Calculated properties

crystal & space group & measured & theory & remark & result \\
\hline
VCl2 & C2/m & VCl2 (P-3m1): formation enthalpy = -452 kJ/mol & rev-vdW-DF2 & not checked against measurements; open d shells are described poorly without a U & formation energy from the elements -1.3 eV/atom \\
TiB2 & P6/mmm & formation enthalpy = -323.84 kJ/mol (AlB2 type, 298 K) & RPBE on rescaled r2SCAN geometries & - & formation energy from the elements -1.0 eV/atom \\
orthorhombic Ni$_{5}$Al$_{3}$ intermetallic & Cmmm & - & rev-vdW-DF2 & - & formation energy from the elements -0.6 eV/atom \\
MgNi2-type Zn$_{2}$Nb & - & - & rev-vdW-DF2 & not checked against measurements & formation energy from the elements -0.2 eV/atom \\
orthorhombic rhodium silicide (RhSi) & Pnma & RhSi (P213): formation enthalpy = -122.17 kJ/mol & RPA@PBEsol//rev-vdW-DF2 & not checked against measurements & formation energy from the elements -0.8 eV/atom \\
monoclinic zirconium tetrabromide (ZrBr$_{4}$) & P2/c & - & r2SCAN+rVV10//rev-vdW-DF2 & not checked against measurements; has imaginary modes & formation energy from the elements (from solid Zr and Br₂ gas) -1.8 eV/atom \\
β-hafnium tetrafluoride & - & formation enthalpy = -461.4 kcal/mol, or -4.002 eV/atom (monoclinic, 298 K) & optB88-vdW//rev-vdW-DF2 & not checked against measurements; has imaginary modes & formation energy from the elements -3.9 eV/atom \\
CaF2-type nickel disilicide & - & formation enthalpy = -94.2 kJ/mol (298 K) & rev-vdW-DF2 in VASP & - & formation energy from the elements -0.3 eV/atom \\
hexagonal titanium monoxide (TiO) & P$\bar{6}$2m & TiO (phase not stated): formation enthalpy = -542.7 kJ/mol (298.15 K) & RPBE//rev-vdW-DF2 & not checked against measurements & formation energy from the elements -2.4 eV/atom \\
ScB12 & Fm-3m & - & RPBE//rev-vdW-DF2 & not checked against measurements & formation energy from the elements -0.2 eV/atom \\
orthorhombic molybdenum(II) bromide (MoBr$_{2}$) & Cmce & - & optB88-vdW//rev-vdW-DF2 & not checked against measurements & formation energy from the elements (from solid Mo and Br₂ gas) -0.9 eV/atom \\
cubic WAl$_{12}$ intermetallic & Im$\bar{3}$ & - & optB88-vdW//rev-vdW-DF2 & - & formation energy from the elements -0.1 eV/atom \\